Computed values

NdIr$_{3}$Ga$_{2}$ in P6/mmm, #191; r²SCAN; B$_{0}$: 190 GPa
CuZn2AlS4 in I-42m; r²SCAN; volume per atom: 19.0 Å³/atom